Q: What does SCAN+rVV10 give for neutral V_{Ir} (site 3 of 3) in W₂Mo₂Ir₃Pt (Pmm2, orthorhombic) (32-atom host supercell)?
A: The density of states within about 0.4 eV of the Fermi energy is 0.560 states/eV per atom.

Task: estimate the r²SCAN result for N_{O} in AuBiOS (Cmme, orthorhombic) (with 12.5% nitrogen).
Answer: density of states within about 0.4 eV of the Fermi energy 0.130 states/eV per atom